First-principles data

Crystal  Symmetry  Case  Functional  Remark  Result
zinc telluride (ZnTe)  F-43m  shear plane (111), shear direction [11-2], remaining stresses zero  r2SCAN meta-GGA  -  strain energy (at 1.4% shear strain) 0.3 meV/atom; strain energy (at 3.5% shear strain) 2.1 meV/atom; strain energy (at 7% shear strain) 8.1 meV/atom; strain energy (at 10.5% shear strain) 17.5 meV/atom; strain energy (at 14% shear strain) 29.8 meV/atom; strain energy (at 17.5% shear strain) 44.6 meV/atom
gallium zinc oxide (amorphous, 1 Ga per 2 Zn)  -  Zn atom (bonded to 4 O at 1.96 to 2.04 Å), defect-free, melt-quenched sample 5  r²SCAN with semicore states  such values missed their lab check; a learned potential made the glass  quadrupole coupling C_Q of ⁶⁷Zn 23.8 MHz